First-principles data

ordered Ga₀.₇₅Al₀.₂₅P [P-43m], hydrogen replacing phosphorus, ordered phase of the alloy by DFT-HSE06 → distance from the H atom to its nearest neighbour, Ga (charge -2) 1.59 Å, displacement of the H atom from the lattice site (charge -2) 1.05 Å